DFT results

- As on Ga's site near the interface of HfO2 on GaAs(110), 4.9 Å into the GaAs from interface 2, the lower (110) face of GaAs against HfO2, at a site bonded to 4 As: HSE06 (remark: one site in one model; this method missed its lab check) isotropic HFCC (75As) of the atom with the largest spin population, charge state +1 280.8 MHz
- V_Ga near the interface of Al2O3 on Ga-terminated GaAs(001), 0.8 Å from interface 1 toward the GaAs bulk, top cation-terminated (001) GaAs/Al2O3 boundary, bonds to 2 As + 2 O: HSE06 (remark: one site in one model; this method missed its lab check) isotropic HFCC (75As) of the atom with the largest spin population, charge state -2 153.4 MHz